When CuIrMg3 (space group Cmcm) is calculated with DFT (r2SCAN), the N(EF) with SOC is 0.35 per eV per atom and the binding energy per atom relative to free atoms (SOC included) is 3.29 eV atom⁻¹. When AcBiF8Na2 (space group Pmmm) is calculated with DFT (r2SCAN), the ⟨q_Bader⟩(Na) is 0.92 e, the ⟨q_Bader⟩(Bi) is 2.27 e, the ⟨q_Bader⟩(Ac) is 2.47 e and the ⟨q_Bader⟩(F) is -0.82 e. When KPuVO5 (space group C2/c) is calculated with r2SCAN+U, the μ_0M_s is 0.35 T. We ran DFT (r2SCAN) on Ag4Au3Zn4 (space group Imm2) and found that its E_form is -0.11 eV atom⁻¹. We ran DFT (r2SCAN) on PtRh6W5 (space group Immm) and found that its average volume of tungsten atoms by Bader partitioning is 13.7 Å³, its average volume of rhodium atoms by Bader partitioning is 14.9 Å³ and its average volume of platinum atoms by Bader partitioning is 16.9 Å³. We ran DFT (r2SCAN) on Ni2Rh2Ru (space group P-3m1) and found that its Fermi-level DOS projected onto Ni 3d orbitals (per eV per Ni atom) is 1.58, its Fermi-level DOS projected onto Ru 4d orbitals (per eV per Ru atom) is 1.13 and its Fermi-level DOS projected onto Rh 4d orbitals (per eV per Rh atom) is 1.05. We ran r2SCAN+rVV10 on C4H12I5N (space group C2/c) and found that its b-axis electron effective mass is 0.24 m_e and its conduction-band effective mass along a is 0.24 m_e. We ran DFT (r2SCAN) on Cu2HfSe2Te (space group C2/m) and found that its atomic volume is 22.2 Å3/atom. When ScAlO3 (space group P21/m) is calculated with DFT (r2SCAN), the b-axis electron effective mass is 1.4 m_e, the effective electron mass at 3° to the ab-plane normal is 5.9 m_e and the conduction-band effective mass at 3° from the a axis is 10 m_e. When CaK2Se4Sn (space group I-42m) is calculated with r2SCAN+rVV10, the electron effective mass for density of states calculations is 0.39 m_e, the effective density of states in the conduction band at 300 K is 6.1e+18 cm⁻³, the gap to the next-higher conduction band is 1.67 eV, the effective hole mass is 1.4 m_e, the hole density-of-states effective mass is 2.1 m_e and the NV (300 K) is 7.7e+19 cm⁻³. When Ac2NdO6Rb3 (space group C2/m) is calculated with DFT (r2SCAN) (remark: 4f levels left out), the E above hull is 4 meV atom⁻¹ and the D_calc is 6.41 g/cc. We ran DFT (r2SCAN) on Tb3Zn11 (space group Immm) and found that its D(EF) is 0.41 per eV per atom. We ran DFT (r2SCAN) on Ac2CrInS6 (space group P2_1/c) and found that its number of electrons in occupied 5s states per In atom is 0.9, its occupied In 5s band centre relative to the VBM is -6.41 eV, its number of electrons in occupied 5p states per In atom is 1.5, its number of electrons in occupied 3d states per Cr atom is 4.7, its occupied Cr 3d band centre relative to the VBM is -1.86 eV and its number of electrons in occupied 6d states per Ac atom is 1.7. When Sc3PdGa3Si2 (space group P-62m) is calculated with DFT (r2SCAN), the E_form is -0.76 eV atom⁻¹. When Ag2La3Mg5 (space group P4/mbm) is calculated with DFT (r2SCAN), the bulk modulus K is 45 GPa. When B2O6W (space group C2/m) is calculated with r2SCAN+rVV10 shifted to the HSE06 gap, the n(589 nm, E ⊥ ab) is 1.90, the RI at 589 nm (along a) is 2.16 and the index of refraction along b at a wavelength of 589 nm is 2.16.